{"compound": "rhombohedral Sn5Se4S", "space_group": "R-3m, rhombohedral", "method": "optB86b-vdW", "ρ_calc [g/cm^3]": 5.86, "decomposition energy ΔE_d (compound minus competing phases) [meV atom⁻¹]": 14, "DOS at the Fermi level [per eV per atom]": 0.01}
{"compound": "orthorhombic TiNb2SbTe6", "space_group": "Fmm2, orthorhombic", "method": "r2SCAN+rVV10", "ρ_calc [g/cm^3]": 7.78, "decomposition energy ΔE_d (compound minus competing phases) [meV atom⁻¹]": 25, "cohesive energy [eV per atom]": 4.19}
{"compound": "tetragonal Ba4Al6WO16", "space_group": "I-4m2, tetragonal", "method": "r2SCAN", "ρ_calc [g/cm^3]": 4.21, "decomposition energy ΔE_d (compound minus competing phases) [meV atom⁻¹]": 10, "cohesive energy [eV per atom]": 6.29}
{"compound": "rhombohedral MgTaC2", "space_group": "R-3m, rhombohedral", "method": "r2SCAN", "ρ_calc [g/cm^3]": 8.23, "decomposition energy ΔE_d (compound minus competing phases) [meV atom⁻¹]": 345, "cohesive energy [eV per atom]": 6.22, "DOS at the Fermi level [per eV per atom]": 0.35}
{"compound": "monoclinic Tm3O4F", "space_group": "C2/m, monoclinic", "method": "r2SCAN", "ρ_calc [g/cm^3]": 8.72}
{"compound": "tetragonal boron monoxide (BO)", "space_group": "I-42d, tetragonal", "method": "r2SCAN", "ρ_calc [g/cm^3]": 1.54, "decomposition energy ΔE_d (compound minus competing phases) [meV atom⁻¹]": 423, "cohesive energy [eV per atom]": 6.21}
{"compound": "rhombohedral MgHfH4", "space_group": "R-3m, rhombohedral", "method": "r2SCAN", "ρ_calc [g/cm^3]": 6.64, "decomposition energy ΔE_d (compound minus competing phases) [meV atom⁻¹]": -5, "cohesive energy [eV per atom]": 3.32, "DOS at the Fermi level [per eV per atom]": 0.08}
{"compound": "monoclinic sodium pentazolate (NaN5)", "space_group": "C2/c, monoclinic", "method": "r2SCAN+rVV10", "ρ_calc [g/cm^3]": 1.75, "decomposition energy ΔE_d (compound minus competing phases) [meV atom⁻¹]": 145, "cohesive energy [eV per atom]": 4.17}